Formula, Symmetry, experiment, Method, Calculated band gap [eV]
hexagonal intermetallic TiAuAl, P6_3/mmc, -, r2SCAN meta-GGA, 0.00
orthorhombic Ni1 P1 Se1, Pbcn, -, HSE06 hybrid DFT, 1.56
Li4TeO5, I4/m, -, HSE06 hybrid DFT, 4.56
Ca6FeN5, Pbcm, -, r2SCAN meta-GGA, 0.38
monoclinic calcium titanium oxide Ca2Ti3O8, C2/m, -, PBE0, 5.24
trigonal tantalum carbide Ta3C2, P-3m1, -, r2SCAN meta-GGA, 0.00
cubic ordered Mg0.75Hg0.25Te, P-43m, -, HSE06 hybrid DFT, 1.99
monoclinic Ba2 Ga2 La1 Lu1 O8, P2_1, -, r2SCAN meta-GGA, 4.26
tetragonal beryllium dihydride, I-42d, -, HSE06 hybrid DFT, 5.86
trigonal C16 Si15 Ti1, P3m1, -, HSE06 hybrid DFT, 3.19
rhombohedral Be3 O6 Te1, R-3, -, DD-r2SCANH with spin-orbit coupling, 5.90
monoclinic N1 O3 S4 Ta1 Zr3, P2_1, -, HSE06 hybrid DFT, 3.03
rhombohedral In1 Se3 Si1, R-3, -, r2SCAN+rVV10, 1.29
monoclinic Ag2 As1 Cu1 S4, Pc, -, HSE06 hybrid DFT, 1.53
monoclinic intermetallic Cd2InBi5, Cm, -, r2SCAN+rVV10, 0.00
pyrochlore aluminum trifluoride, -, AlF3 (R-3c): band gap 11.0 eV (approximate value), DD-RSH-CAM, 16.13